Computed values

Crystal & Case & Method & Result \\
\hline
monoclinic Ga$_2$O$_3$ & ($\mathrm{Ca_{Ga}}$–$\mathrm{In_{Ga}}$) defect complex, charge 0, spin 1/2, on the Ga site with 6 O at a mean 2.00 Å and the Ga site with 6 O at a mean 2.00 Å, about C1 symmetry, nucleus: Ga with 6 O at 1.93 to 2.06 Å, 2.06 Å from the atom with the most spin & HSE06 & C$_Q$(⁶⁹Ga) 16.3 MHz; asymmetry parameter η 0.89; local spin population from Voronoi analysis -0.005 electrons; local s-channel spin population (PAW-sphere projection) -0.003 electrons; net p-electron spin within the atom's projector augmented-wave sphere -0.005 electrons \\
alpha-GaN & ($\mathrm{In_{Ga}}$–$\mathrm{V_{Ga}}$) defect complex, charge -1, spin 1, about Cs symmetry, nucleus: Ga with 4 N at 1.85 to 1.98 Å, 3.3 Å from the atom with the most spin, mean of 2 alike & PBEsol on HSE06 geometries & C$_Q$(⁶⁹Ga) -23.3 MHz; local spin population from Voronoi analysis 0.001 electrons \\